A thin (10-10)-oriented layer of TiS (around 8 angstroms thick, outermost sulfur swapped out for tellurium) was studied in WC, where its total magnetic moment per atom equals 0.27 μB per atom. Within GGA-PBEsol, O substituting for N (ON) (site 3 of 5) in CrW4N5 (Amm2) (20% O substitution) is found to have an average DOS within approximately ±0.4 eV of the Fermi level of 0.523 states/eV per atom, a spin polarization around the Fermi energy of 13.73 % and a net spin magnetic moment per cell of 2.67 Bohr magnetons. Ta substituting for Hf (TaHf) (next to 2 C and 4 N) in Hf4CN3 (Pm-3m) (site fraction 1/16) was studied in GGA-PBE, where its average DOS within approximately ±0.4 eV of the Fermi level equals 0.286 states/eV per atom. A (0 1 0)-oriented surface of Nb3TaO8 (Cmmm) (t_film = 10.5 Å) was studied in LDA (remark: doubtful: it includes the strain energy of another functional's geometry), where its surface energy γ equals 1.24 J m-2. A (1 0 1)-oriented surface of CdCaF4 (P4/mmm) (t_film = 9.5 Å) was studied in PBE0@PBE, where its E_vac − E_CBM equals 3.07 eV. Within revPBE, Li2Na2SeS3 (P3m1) is found to have a formation energy of -0.88 eV atom⁻¹. Within GGA-PBEsol, cubic AlP is found to have an atomic volume of 20.4 Å³/atom. Si5C (I-4m2) was studied in PET-OMAD-S (machine-learned potential), where its formation energy equals 0.20 eV atom⁻¹. A (0 0 1)-oriented surface of WTa2Si6 (C222) (t_film = 19.6 Å) was studied in GGA-PBE, where its vacuum work function equals 4.11 eV. Within PET-MAD-S 1.6 (machine-learned potential), Al6P4SbAs (Cm) is found to have an atomic volume of 22.3 Å³/atom. Within LDA, a (0 1 0)-oriented surface of B27 TiSi (t_film = 5.4 Å) is found to have a vacuum work function of 4.10 eV. Within TPSS, Al4CuCo (P4/mmm) is found to have an average DOS within approximately ±0.4 eV of the Fermi level of 0.451 states/eV per atom. A neutral H interstitial in AlB2-type TiB2 (P6/mmm) (24-atom cell) was studied in RPBE, where its average DOS within approximately ±0.4 eV of the Fermi level equals 0.169 states/eV per atom. Within GGA-PBEsol, PbZnS2 (R3m) is found to have an atomic volume of 23.3 Å³/atom. Within WC, Mo substituting for Nb in TaNbC2 (C2/m) (12.5% Mo) is found to have an average DOS within approximately ±0.4 eV of the Fermi level of 0.336 states/eV per atom. Within GGA-PBEsol, Se substituting for N (SeN) (site 2 of 4) in NbTaN2 (Pmm2) (site fraction 1/12) is found to have a ΔE_sub of 5.07 eV. InCuPI (R3m) was studied in LDA, where its cell parameter a equals 4.132 angstrom, its lattice parameter c equals 20.59 angstrom, its density ρ equals 5.502 g cm⁻³, its mean NN distance equals 2.364 angstrom and its smallest interatomic separation equals 2.186 angstrom. A (10-10)-oriented surface of Al3Ni2Ti (P-3m1) (t_film = 4.8 Å) was studied in GGA-PBE, where its mean NN distance equals 2.435 angstrom, its slab thickness between the outermost nuclei equals 3.711 angstrom and its smallest interatomic separation equals 2.358 angstrom. Within r²SCAN, Si substituting for Ga in InGaNSb (R3m) (1 in 7) is found to have an average DOS within approximately ±0.4 eV of the Fermi level of 0.177 states/eV per atom. Neutral antisite Sn on the Mg sublattice (SnMg) in SnMg4SiO8 (F-43m) (28-site supercell, all Δμ = 0 relative to the elemental phases) was studied in GGA-PBE, where its defect formation enthalpy ΔH_f equals 5.18 eV. Within SevenNet-0 (machine-learned potential), a (0 1 0)-oriented surface of MoW (Cmmm) (t_film = 6.7 Å) is found to have a surface energy γ of 3.53 J m-2. Ga12Te9SeS2 (P31m) was studied in PET-MAD-S 1.6+D3(BJ) (machine-learned potential), where its atomic volume equals 28.2 Å³/atom. An atomically thin sheet of HfTe2 (P-3m1) (N = 4 layers) was studied in PBE+D3(BJ), where its cleavage energy equals 0.55 J m-2. Within HSE, a (11-20)-oriented surface of Be4CdS3Se2 (R3m) (t_film = 5.4 Å) is found to have a valence band maximum below the vacuum level of 6.81 eV. Ge2BiSbTe2Se3 (Cm) was studied in HSE (remark: doubtful: it includes the strain energy of another functional's geometry), where its energy of mixing ΔE_mix (reference states: Ge2BiSbTe5 and Ge2BiSbSe5, both in space group Cm) equals 9.507 meV atom⁻¹. Within PET-OMat-S (machine-learned potential), PtSeTe (P3m1) is found to have a formation energy of -0.40 eV atom⁻¹. A (1 0 0)-oriented surface of Ga3As2P (I-4m2) (t_film = 8.0 Å) was studied in GGA-PBE, where its E_vac − E_CBM equals 3.94 eV. Experimentally, GeO2 (P3121) has a = 4.98 Å (quartz) and a density of 4.228 g/cm³ (hexagonal, α-quartz type). α-quartz GeO2 (P3121) was studied in GGA-PBEsol, where its cell parameter a equals 4.988 angstrom, its lattice parameter c equals 5.691 angstrom and its density ρ equals 4.251 g cm⁻³. Neutral antisite Ti on the Sr sublattice (TiSr) in TiHfSr2O6 (I4/m) (30-atom host supercell) was studied in GGA-PBEsol, where its average outward displacement of the defect's nearest neighbors equals -0.063 angstrom and its largest displacement of a host atom equals 0.728 angstrom. A (0001)-oriented surface of hexagonal NbSi2 (t_film = 6.6 Å) was studied in GGA-PBE, where its average DOS within approximately ±0.2 eV of the Fermi level equals 0.879 states/eV per atom. An atomically thin sheet of BN (P-6m2) (N = 4 layers) was studied in LDA, where its cleavage energy equals 0.16 J m-2. Sn substituting for In (SnIn) (next to 2 As, 1 P and 1 Sb) in In6SbAs2P3 (P31m) (site fraction 1/18) was studied in r²SCAN, where its cell parameter a equals 7.468 angstrom, its lattice parameter c equals 7.038 angstrom, its mean dopant-site bond length (CN = 4) equals 2.664 angstrom and its ΔV_atom/V_atom equals 0.900 %.